DFT results

Q: What does DFT-HSE06 give for substitutional aluminum on the yttrium site paired with substitutional fluorine on the oxygen site in C-type Y2O3 (most stable configuration of each charge state) (remark: the supercell may bias an open shell's anisotropy; its two charges lie on unlike sites or axes; a charge isn't stable at this strain; not checked against measurements)?
A: The ε(0/-1) − E_VBM at ΔV/V = +1.5% (hydrostatic) is 4.929 eV and the charge transition level ε(0/-1) relative to the VBM at +2% biaxial strain in the (001) plane, most favorable defect orientation is 4.811 eV.